compound, symmetry, functional, ρ × λ (worst axis) [×10⁻¹⁶ Ω m²]
Mn₄P₄Ta₅, I4/m, DFT-r2SCAN, 30.7